Calculations on monoclinic ordered PdIn0.5Ga0.5 in P21 with r2SCAN yield a shortest Pd–Ga bond length of 2.56 Å and a shortest Pd–In bond length of 2.69 Å.

With r2SCAN, we obtain for tetragonal YAgSn2 in P4/mmm a reflectance at a wavelength of 450 nm of 60 %, a reflectance at a wavelength of 550 nm of 63 %, a reflectance at a wavelength of 633 nm of 66 % and a reflectance at a wavelength of 650 nm of 67 %.

With r2SCAN, we obtain for tetragonal ordered Hf0.5Ti0.5Al in P4/mmm a modulus of elasticity in shear of 72.9 GPa, an E-modulus of 180 GPa, a Poisson's ratio of 0.24, a ρ of 6.68 g cm⁻³, a bulk modulus of elasticity of 114 GPa and a universal elastic anisotropy index of 1.0.

Calculations on CsCaScF6 in Imma with r2SCAN yield a band gap E_g neglecting spin-orbit coupling (r2SCAN) of 7.08 eV.